Simulation summary

1. CH2CH2CH2CHCH ring adsorbed on Ir(111): rev-vdW-DF2 nearest-neighbour C_ads–Ir_surf distance 2.16 Å, largest C-C bond length inside the adsorbate 1.54 Å